Simulation summary

crystal, space group, case, functional, workfunction [eV]
Rh2TiAl, I4/mmm, "(001) surface plane, terminated by 2 Rh, with TiAl beneath", r²SCAN, 4.65
Cu2BeSnSe4, I-4, "(102) surface plane, terminated by a half-occupied layer of Se, with Cu2BeSnSe beneath", r²SCAN, 5.42
L10 CuAu, P4/mmm, "(001) surface, ending in Au over Cu", r²SCAN, 4.91
TbNi2B2C, I4/mmm, "(112) surface plane, B-terminated, with TbNi2C beneath", r²SCAN, 4.02